Computed values

[r2SCAN+rVV10 with HSE06 band edges] rhombohedral LiTaO3(11-20) with a cubic Nb(110) overlayer (remark: this method failed a lab check: a barrier's change between two metals on one substrate): electron barrier = 0.90 eV, hole barrier = 4.35 eV
[r2SCAN+rVV10 with HSE06 band edges] cubic In2O3(110) with a cubic Na(110) overlayer (remark: this method failed a lab check: a barrier's change between two metals on one substrate): electron barrier = -0.49 eV, hole barrier = 3.09 eV
[r²SCAN] TiN(111)/Si(111) interface (remark: an idealized interface; this method failed its lab check): electron barrier = 0.13 eV, hole barrier = 0.65 eV
[r2SCAN+rVV10 with HSE06 band edges] tetragonal HgI2(001) with a cubic Th(100) overlayer (remark: this method failed a lab check: a barrier's change between two metals on one substrate): electron barrier = 0.03 eV, hole barrier = 1.73 eV
[r²SCAN] H as an interstitial at the interface of TiSi(101) on Si(001), 1.69×10¹⁴ per cm² (remark: an idealized interface; this method failed its lab check): electron barrier = 0.40 eV, hole barrier = 0.38 eV
[r2SCAN with HSE06 band edges] Zn/4H-SiC(0001) (remark: this method failed its lab check): electron barrier = 1.50 eV, hole barrier = 1.63 eV
[r2SCAN+rVV10 with HSE06 band edges] trigonal SrZn2P2(10-11) with a cubic NbIr3(100) overlayer (remark: this method failed a lab check: a barrier's change between two metals on one substrate): electron barrier = 0.52 eV, hole barrier = 0.93 eV
[r2SCAN with HSE06 band edges] ScRe2/GaSb(110) (remark: this method failed its lab check): electron barrier = 0.12 eV, hole barrier = 0.42 eV